Relaxed structures from a DFT study of the reaction Ge2H6(g) → Ge2H5* + H* (dissociative adsorption; Ge2H5 goes to the Ge adatom and H to the Ge rest atom) at an adatom and the nearest rest atom (bare Ge and bare Ge) on clean Ge(111)-2×2 with adatoms

They can include metastable forms and reference structures, such as a clean host or a free molecule. Learned potentials proposed many of the starting structures, and made any amorphous part.

A slab (Ge101H18), relaxed in r2SCAN+rVV10 with the first 36 atoms held:
119
Lattice="13.8573 0 0 6.9286 12.0007 0 0 0 32.5" pbc="T T F"
H 0 0 6
H 6.929 0 6
H 3.464 2 6
H 10.393 2 6
H 6.929 4 6
H 13.857 4 6
H 3.464 6 6
H 10.393 6 6
H 6.929 8.001 6
H 13.857 8.001 6
H 10.393 10.001 6
H 17.322 10.001 6
Ge 0 0 7.54
Ge 6.929 0 7.54
Ge 3.464 2 7.54
Ge 10.393 2 7.54
Ge 6.929 4 7.54
Ge 13.857 4 7.54
Ge 3.464 6 7.54
Ge 10.393 6 7.54
Ge 6.929 8.001 7.54
Ge 13.857 8.001 7.54
Ge 10.393 10.001 7.54
Ge 17.322 10.001 7.54
Ge 2.309 0 8.357
Ge 9.238 0 8.357
Ge 5.774 2 8.357
Ge 12.703 2 8.357
Ge 2.309 4 8.357
Ge 9.238 4 8.357
Ge 5.774 6 8.357
Ge 12.703 6 8.357
Ge 9.238 8.001 8.357
Ge 16.167 8.001 8.357
Ge 5.774 10.001 8.357
Ge 12.703 10.001 8.357
Ge 2.303 0.001 10.807
Ge 5.77 1.995 10.758
Ge 12.708 2.002 10.809
Ge 9.235 4.011 10.808
Ge 16.159 3.995 10.81
Ge 5.784 6.002 10.81
Ge 12.701 6.006 10.759
Ge 9.239 8.003 10.807
Ge 16.167 8.004 10.807
Ge 5.779 10 10.758
Ge 12.705 9.996 10.807
Ge 16.166 11.992 10.808
Ge 4.63 0.019 11.593
Ge 8.059 2 11.587
Ge 4.631 3.978 11.591
Ge 11.561 4.024 11.599
Ge 14.987 6.001 11.601
Ge 4.634 8.021 11.602
Ge 11.562 7.974 11.608
Ge 8.053 9.999 11.608
Ge 18.491 11.978 11.598
Ge 1.155 1.996 11.661
Ge 8.088 6.008 11.661
Ge 15.012 9.995 11.654
Ge 4.628 0.022 14.031
Ge 8.008 1.991 14.04
Ge 4.647 3.93 14.046
Ge 11.575 7.95 14.048
Ge 8.024 9.998 14.049
Ge 14.99 1.995 14.135
Ge 11.586 4.09 14.057
Ge 8.103 6.035 14.134
Ge 14.919 6.015 14.058
Ge 4.677 8.077 14.059
Ge 15.022 9.973 14.124
Ge 18.534 11.926 14.054
Ge 10.405 2 14.465
Ge 17.317 6.009 14.475
Ge 10.381 9.98 14.598
Ge 6.942 4.023 14.932
Ge 13.849 11.969 14.928
Ge 3.451 1.977 14.957
Ge 13.863 3.997 14.999
Ge 10.393 6.015 15.029
Ge 6.941 8.006 15.031
Ge 13.845 8.012 15.022
Ge 17.316 10.003 14.999
Ge 6.943 11.995 15.02
Ge 10.425 2.035 16.862
Ge 17.314 6.057 16.875
Ge 10.392 10.02 16.953
Ge 6.96 4.069 17.442
Ge 13.854 11.899 17.426
Ge 3.377 1.95 17.469
Ge 13.759 4.17 17.507
Ge 10.543 6.111 17.538
Ge 13.734 7.921 17.529
Ge 6.94 8.185 17.539
Ge 17.511 10.006 17.507
Ge 6.903 11.858 17.524
Ge 5.776 1.991 17.842
Ge 9.342 0.115 18.025
Ge 12.629 1.995 18.011
Ge 16.207 4.152 18.042
Ge 16.19 7.944 18.026
Ge 9.377 3.949 18.058
Ge 5.648 6.097 18.063
Ge 9.345 8.19 18.264
Ge 12.481 9.969 18.257
Ge 9.302 11.795 18.264
Ge 12.703 6.026 18.753
Ge 5.791 10.015 18.755
Ge 10.424 2.004 19.476
Ge 17.305 6.034 19.489
H 5.893 1.901 19.725
Ge 10.38 9.999 19.974
H 14.59 10.754 20.634
H 4.222 0.52 20.923
Ge 5.563 1.213 21.142
Ge 14.312 11.757 21.741
H 8.616 0.607 22.012
H 5.411 2.417 22.069
H 13.901 11.034 23.019

A slab (Ge101H18), relaxed in r2SCAN+rVV10 with the first 36 atoms held:
119
Lattice="13.8573 0 0 6.9286 12.0007 0 0 0 32.5" pbc="T T F"
H 0 0 6
H 6.929 0 6
H 3.464 2 6
H 10.393 2 6
H 6.929 4 6
H 13.857 4 6
H 3.464 6 6
H 10.393 6 6
H 6.929 8.001 6
H 13.857 8.001 6
H 10.393 10.001 6
H 17.322 10.001 6
Ge 0 0 7.54
Ge 6.929 0 7.54
Ge 3.464 2 7.54
Ge 10.393 2 7.54
Ge 6.929 4 7.54
Ge 13.857 4 7.54
Ge 3.464 6 7.54
Ge 10.393 6 7.54
Ge 6.929 8.001 7.54
Ge 13.857 8.001 7.54
Ge 10.393 10.001 7.54
Ge 17.322 10.001 7.54
Ge 2.309 0 8.357
Ge 9.238 0 8.357
Ge 5.774 2 8.357
Ge 12.703 2 8.357
Ge 2.309 4 8.357
Ge 9.238 4 8.357
Ge 5.774 6 8.357
Ge 12.703 6 8.357
Ge 9.238 8.001 8.357
Ge 16.167 8.001 8.357
Ge 5.774 10.001 8.357
Ge 12.703 10.001 8.357
Ge 2.304 0.009 10.807
Ge 5.774 2 10.76
Ge 12.71 2.001 10.807
Ge 2.305 3.993 10.808
Ge 9.234 4.009 10.807
Ge 5.782 6.001 10.807
Ge 12.703 6 10.76
Ge 9.235 7.995 10.807
Ge 16.163 8.008 10.807
Ge 5.774 10 10.76
Ge 12.711 10.001 10.807
Ge 16.163 11.994 10.807
Ge 4.63 0.019 11.595
Ge 8.061 2 11.596
Ge 4.631 3.98 11.595
Ge 11.56 4.019 11.598
Ge 14.99 6 11.598
Ge 4.63 8.02 11.597
Ge 11.56 7.979 11.596
Ge 8.061 10.001 11.596
Ge 18.488 11.98 11.597
Ge 15.011 2 11.668
Ge 8.085 6.002 11.666
Ge 15.013 10 11.668
Ge 4.658 0.072 14.046
Ge 7.997 2.001 14.045
Ge 4.66 3.927 14.045
Ge 11.588 4.073 14.049
Ge 14.926 6.002 14.049
Ge 11.591 7.926 14.047
Ge 18.516 8.075 14.048
Ge 7.996 10.003 14.046
Ge 18.518 11.927 14.047
Ge 15.008 2.002 14.142
Ge 8.085 6.006 14.14
Ge 15.012 10 14.142
Ge 10.391 1.997 14.48
Ge 3.465 5.999 14.482
Ge 10.391 9.997 14.48
Ge 13.86 0.008 15.003
Ge 3.454 1.999 14.995
Ge 6.934 4.011 14.991
Ge 13.86 3.995 15.005
Ge 10.386 6 15.003
Ge 6.931 7.996 15.001
Ge 13.862 8.008 15.005
Ge 17.314 10.001 15.003
Ge 13.86 11.992 14.994
Ge 10.391 2.021 16.873
Ge 17.309 6.02 16.874
Ge 10.389 10.018 16.871
Ge 6.846 0.145 17.492
Ge 3.622 2.01 17.491
Ge 6.846 3.875 17.486
Ge 13.772 4.152 17.508
Ge 10.559 6.012 17.505
Ge 13.767 7.865 17.507
Ge 6.843 8.154 17.501
Ge 17.487 10.012 17.504
Ge 20.696 11.864 17.505
Ge 9.288 0.1 18.028
Ge 12.594 2.007 18.034
Ge 9.287 3.923 18.033
Ge 16.219 4.097 18.031
Ge 5.668 6.009 18.027
Ge 16.215 7.922 18.038
Ge 9.289 8.099 18.028
Ge 12.594 10.009 18.033
Ge 9.286 11.921 18.035
Ge 5.777 2.012 18.711
Ge 12.7 6.008 18.763
Ge 19.63 10.006 18.761
Ge 10.38 2.007 19.464
Ge 3.474 6 19.466
Ge 10.389 10.01 19.462
H 3.863 0.956 21.345
H 13.013 11.873 21.419
H 7.597 3.037 21.525
H 5.368 4.108 21.519
Ge 5.181 0.89 22.11
Ge 6.232 3.054 22.207
H 4.884 0.377 23.521
H 6.429 3.477 23.663

A slab (Ge101H18), relaxed in r2SCAN+rVV10 with the first 36 atoms held:
119
Lattice="13.8573 0 0 6.9286 12.0007 0 0 0 32.5" pbc="T T F"
H 0 0 6
H 6.929 0 6
H 3.464 2 6
H 10.393 2 6
H 6.929 4 6
H 13.857 4 6
H 3.464 6 6
H 10.393 6 6
H 6.929 8.001 6
H 13.857 8.001 6
H 10.393 10.001 6
H 17.322 10.001 6
Ge 0 0 7.54
Ge 6.929 0 7.54
Ge 3.464 2 7.54
Ge 10.393 2 7.54
Ge 6.929 4 7.54
Ge 13.857 4 7.54
Ge 3.464 6 7.54
Ge 10.393 6 7.54
Ge 6.929 8.001 7.54
Ge 13.857 8.001 7.54
Ge 10.393 10.001 7.54
Ge 17.322 10.001 7.54
Ge 2.309 0 8.357
Ge 9.238 0 8.357
Ge 5.774 2 8.357
Ge 12.703 2 8.357
Ge 2.309 4 8.357
Ge 9.238 4 8.357
Ge 5.774 6 8.357
Ge 12.703 6 8.357
Ge 9.238 8.001 8.357
Ge 16.167 8.001 8.357
Ge 5.774 10.001 8.357
Ge 12.703 10.001 8.357
Ge 2.304 0.007 10.807
Ge 5.773 1.999 10.76
Ge 12.711 2 10.808
Ge 2.304 3.992 10.807
Ge 9.233 4.008 10.807
Ge 5.783 5.999 10.808
Ge 12.702 5.999 10.76
Ge 9.233 7.992 10.808
Ge 16.162 8.007 10.807
Ge 5.774 9.999 10.76
Ge 12.711 10 10.808
Ge 16.162 11.993 10.807
Ge 4.63 0.018 11.596
Ge 8.061 1.998 11.595
Ge 4.63 3.978 11.595
Ge 11.559 4.019 11.597
Ge 14.989 5.998 11.595
Ge 4.63 8.018 11.595
Ge 11.559 7.978 11.597
Ge 8.061 9.999 11.595
Ge 18.488 11.979 11.595
Ge 1.155 1.999 11.669
Ge 8.084 5.999 11.671
Ge 15.013 10 11.668
Ge 4.66 0.073 14.047
Ge 7.998 2 14.045
Ge 4.661 3.924 14.045
Ge 11.588 4.073 14.049
Ge 14.926 6 14.046
Ge 11.59 7.923 14.048
Ge 4.66 8.073 14.045
Ge 7.998 10.001 14.046
Ge 18.52 11.924 14.046
Ge 15.01 2 14.145
Ge 8.083 6 14.146
Ge 15.012 10.002 14.142
Ge 10.394 1.995 14.477
Ge 3.465 5.996 14.473
Ge 10.393 9.996 14.476
Ge 0.004 0.006 15.003
Ge 3.455 1.999 15.002
Ge 6.931 4.004 15
Ge 13.86 3.993 15.003
Ge 10.385 5.998 15.008
Ge 6.931 7.994 14.999
Ge 13.862 8.008 14.998
Ge 17.314 9.998 15.001
Ge 13.86 11.994 15
Ge 10.382 2.022 16.868
Ge 17.304 6.017 16.864
Ge 10.383 10.018 16.867
Ge 6.84 0.151 17.503
Ge 3.629 2.01 17.503
Ge 6.836 3.862 17.498
Ge 13.77 4.152 17.506
Ge 10.559 6.009 17.512
Ge 13.768 7.865 17.497
Ge 6.842 8.151 17.499
Ge 17.488 10.008 17.503
Ge 20.693 11.861 17.506
Ge 9.287 0.096 18.02
Ge 12.59 2.007 18.028
Ge 9.282 3.919 18.037
Ge 16.217 4.099 18.028
Ge 5.661 6.007 18.011
Ge 16.213 7.919 18.032
Ge 9.287 8.097 18.027
Ge 12.591 10.006 18.024
Ge 9.285 11.92 18.032
Ge 5.771 2.004 18.76
Ge 12.708 6.011 18.759
Ge 19.63 10.001 18.762
Ge 10.386 1.995 19.461
Ge 3.469 6.005 19.457
Ge 10.389 10.002 19.461
H 7.923 6.462 20.215
H 7.015 4.208 20.716
H 10.982 5.065 21.184
Ge 7.736 5.414 21.315
Ge 9.88 4.782 22.2
H 6.845 6.021 22.396
H 9.895 3.29 22.527
H 10.182 5.554 23.481
